Task: estimate the PBEsol+SOC result for a neutral Ga vacancy (next to 3 As and 1 P) in Ga3AlPAs3 (P3m1) (32-atom cell).
Answer: largest spin moment on one atom 0.207 μB and largest orbital moment on one atom, in size 0.002 μB

Task: estimate the SG4 result for the Cs2MoO2S2 (001) surface (No. 15) (8.7 Å thick layer).
Answer: ionization potential 5.40 eV

Q: What does mBEEF give for Mo4CP (No. 97) (remark: doubtful: it includes the strain energy of another functional's geometry)?
A: The energy of mixing from Mo2P and Mo2C in the I4/mcm structure is 114.8 meV/atom.

Task: estimate the PBEsol+DMFT result for Zr2NbAu (No. 123).
Answer: largest lasting moment of a d shell in the paramagnet 0.173 μB, largest instantaneous moment of a d shell 1.757 μB and mass enhancement of the quasiparticles 1.054

Task: estimate the HSE06 result for the neutral Va_Sn defect (next to 4 S and 2 Te) in Pb3Sn2S3Te2 (No. 8) (30-atom supercell) (remark: doubtful).
Answer: calculated widest gap near the Fermi level 0.506 eV

Task: estimate the rev-vdW-DF2 result for the Ag_Ir defect in Mg4IrZn (No. 87) (on 1 of 10 sublattice sites).
Answer: density of states within about 0.4 eV of the Fermi level 0.421 states/eV per atom

Task: estimate the v2-sregTM result for the Mg_Ti defect in C54 titanium disilicide (No. 70) (25% Mg-doped) (remark: doubtful: the average over energy may be far from the value at the Fermi level itself, and can even change the other way).
Answer: density of states within about 0.4 eV of the Fermi level 0.360 states/eV per atom

Task: estimate the r²SCAN result for the K_Na defect in Na2AgP (No. 63) (on 1 of 16 sublattice sites).
Answer: lattice constant a 8.714 Å, lattice constant b 7.198 Å, lattice constant c 5.594 Å, mean distance from the doped site to its 15 nearest neighbours 3.405 Å and change in volume per atom 2.200 %

Task: estimate the PET-OMat-S (machine-learned potential) result for the neutral Va_Sn defect in Y5SnSi2 (No. 140) (32-atom supercell, referenced to the pure elements).
Answer: formation energy 3.44 eV

Task: estimate the PBEsol result for Pb2TeO5 (No. 12).
Answer: formation energy -1.03 eV per atom

Task: estimate the TPSS result for the Ir_Si defect in HP3-silicon disulfide (on 1 of 8 sublattice sites).
Answer: calculated widest gap near the Fermi level 1.194 eV and calculated gap between filled and empty levels 0.000 eV

Task: estimate the r²SCAN+D3(BJ) result for the (001) surface of SrCa2Te3 (Immm) (20.4 Å film).
Answer: ionization potential 4.57 eV

Task: estimate the HSE12s result for Ca5Ga3 (No. 69) (remark: doubtful: the average over energy may be far from the value at the Fermi level itself, and can even change the other way).
Answer: density of states within about 0.4 eV of the Fermi level 0.596 states/eV per atom

Task: estimate the HSE06 result for In6Ga2P2As5Te (No. 8) (dopants close together) (remark: doubtful: it includes the strain energy of another functional's geometry).
Answer: interaction energy of the pair (negative for attraction) 0.258 eV

Task: estimate the LDA result for Ca4PBr5 (No. 12).
Answer: mean electron effective mass 0.56 electron masses

Task: estimate the MS-B86bl result for Sr3Al3SiGeNbO14 (No. 143) (remark: doubtful: the cell isn't fully relaxed).
Answer: hole mass (harmonic mean over directions) 2.926 m_e and energy of mixing from Sr3Al3Ge2NbO14 and Sr3Al3Si2NbO14 in the P321 structure 0.225 meV/atom

Task: estimate the PET-OMAD-S (machine-learned potential) result for the Mo_Ge defect in A15 V3Ge (on 1 of 8 sublattice sites).
Answer: substitution energy 1.64 eV

Task: estimate the PBEsol result for the C_N defect in Ti2GaN (No. 194) (25% C-doped).
Answer: density of states within about 0.4 eV of the Fermi level 0.418 states/eV per atom

Q: What does PBEsol give for the Ca3Ag2 (100) surface (No. 127) (8.0 Å thick layer) (remark: doubtful)?
A: The density of states within about 0.2 eV of the Fermi level is 0.880 states/eV per atom.

Q: What does LDA give for the CrGe2 (001) surface (No. 62) (8.2 Å thick layer)?
A: The work function is 3.73 eV.

Task: estimate the r²SCAN result for W2Mo2Ru10AgIr (No. 44).
Answer: density 13.68 g/cm³, mean distance to the nearest neighbour 2.655 Å, lattice constant a 5.497 Å, lattice constant b 8.729 Å, lattice constant c 9.466 Å and mean distance from Ag to its 12 nearest neighbours 2.746 Å

Task: estimate the HSE06 result for the Hf_Gd defect in GdIr2 (No. 227) (on 1 of 8 sublattice sites).
Answer: substitution energy 0.42 eV

Q: What does HSE06 give for the (001) surface of Ca3Ir2Zn3 (Cmcm) (14.8 Å film) (remark: doubtful: it includes the strain energy of another functional's geometry)?
A: The surface energy is 0.80 J/m².

Q: What does r²SCAN+SOC give for the HgZnSeTe (010) surface (No. 31) (8.7 Å thick layer)?
A: The electron affinity is 3.87 eV.